Calculated properties

When Mo substituting for Ta (site 3 of 3) in TaNbN2 (space group P3m1) (16.7% Mo) is calculated with PBEsol, the near-Fermi-level density of states (DOS, window half-width ≈ 0.4 eV) is 0.247 states/eV per atom.

When the (001) surface of MgO (space group Fm-3m) (12.6 Å film) is calculated with rSCAN (remark: doubtful: it includes the strain energy of another functional's geometry), the surface energy is 1.11 J/m2. In the lab, the (001) surface of MgO (Fm-3m) shows a surface energy of 1.2 J/m² ((001) face, extrapolated to 0 K).

When Li3PSe3S (space group Cm, monoclinic) is calculated with PBE, the ΔH_f is -0.81 eV/atom.

We ran HSE06@PBE on MgHgIn4S8 (space group F-43m, cubic) and found that its computed maximum gap around the Fermi energy is 1.882 eV and its computed ε(lowest unoccupied) − ε(highest occupied) is 1.882 eV.

When the (010) surface of InGa2Al2As5 (space group Imm2) (4.0 Å film) is calculated with PET-OMAD-S (machine-learned potential), the surface energy is 0.57 J/m2.

When the (001) surface of Mo (space group Im-3m) (9.4 Å film) is calculated with r2SCAN, the near-Fermi-level density of states (DOS, window half-width ≈ 0.2 eV) is 0.957 states/eV per atom.

We ran PBEsol on the (11-20) face of GaAlNAs (space group P3m1, trigonal) (thickness t = 3.6 Å) and found that its computed smallest direct gap is 2.244 eV.

When Ge5Si2C3 (space group R3m, rhombohedral) is calculated with r2SCAN, the near-Fermi-level density of states (DOS, window half-width ≈ 0.2 eV) is 0.160 states/eV per atom.

When P_As^{0} (site 8 of 8) in As4P (space group Cm, monoclinic) (30-site supercell) is calculated with optB86b-vdW, the near-Fermi-level density of states (DOS, window half-width ≈ 0.4 eV) is 0.139 states/eV per atom.

We ran HSE06@PBE on B3P2N (space group Cmc21) and found that its computed maximum gap around the Fermi energy is 2.556 eV and its computed ε(lowest unoccupied) − ε(highest occupied) is 2.556 eV.

We ran PBE on the (1 1 0) face of chalcopyrite CuGaSe2 (space group I-42d, tetragonal) (thickness t = 8.1 Å) and found that its surface energy is 0.32 J/m2.

We ran PBEsol on the (11-20) face of PdNi (space group R-3m, rhombohedral) (thickness t = 6.6 Å) and found that its total magnetic moment per atom is 0.56 μ_B/atom.

We ran PBE on Re-site vanadium in ReMoO6 (space group P4/nmm, tetragonal) (site fraction 1/4) and found that its near-Fermi-level density of states (DOS, window half-width ≈ 0.4 eV) is 0.117 states/eV per atom.

When ordered PbS0.5Se0.5 (space group R-3m, rhombohedral) (biaxially strained by +1.5% in the (0001) plane ({111} in cubic notation)) is calculated with PBEsol (remark: doubtful), the c-axis lattice parameter is 20.57 Å.

When the (1 1 0) face of half-Heusler HfNiSi (thickness t = 6.1 Å) is calculated with PW91, the WF is 3.75 eV.

We ran PBEsol on Fe2PtPd (space group Pmmm, orthorhombic) and found that its bulk elastic modulus is 213 GPa.

When HfTiN (space group Cmmm, orthorhombic) is calculated with PBEsol, the ΔH_f is -1.44 eV/atom.

When the (1 0 0) face of SrAuSi3 (space group I4mm, tetragonal) (thickness t = 6.7 Å) is calculated with r2SCAN (remark: doubtful), the near-Fermi-level density of states (DOS, window half-width ≈ 0.2 eV) is 0.483 states/eV per atom.

When the (11-20) face of ordered W0.5Mo0.5N (space group P3m1, trigonal) (thickness t = 5.9 Å) is calculated with PET-MAD-S 1.6 (machine-learned potential), the surface energy is 1.36 J/m2.

We ran r2SCAN on the (1 0 0) face of TlInBi2 (space group Pmma, orthorhombic) (thickness t = 4.8 Å) (remark: doubtful) and found that its near-Fermi-level density of states (DOS, window half-width ≈ 0.2 eV) is 0.343 states/eV per atom.

We ran PBEsol on the (100) surface of ε-Ag3Sn (space group Pmmn) (4.8 Å film) and found that its average nearest-neighbor distance ⟨d_NN⟩ is 2.914 Å, its slab thickness d between the centres of the outermost atoms is 2.539 Å and its shortest nearest-neighbor distance is 2.908 Å.

When a (100)-oriented slab of MoSi2 (t ≈ 8 Å, outermost Mo atoms replaced with Nb) is calculated with PBEsol, the average nearest-neighbor distance ⟨d_NN⟩ is 2.583 Å, the z_max − z_min of the atomic positions is 6.436 Å and the substituent–host NN distance in the slab is 2.619 Å.

We ran PBE on the (11-20) face of WC-type MoN (thickness t = 7.2 Å) and found that its average nearest-neighbor distance ⟨d_NN⟩ is 2.122 Å, its slab thickness d between the centres of the outermost atoms is 5.613 Å and its shortest nearest-neighbor distance is 2.069 Å.

When Zn_Mg^{0} (site 1 of 2) in Mg2Cd4ZnHgTe8 (space group Imm2, orthorhombic) (32-atom supercell, elemental reference states) is calculated with PET-OMat-S (machine-learned potential), the E_form is 0.89 eV.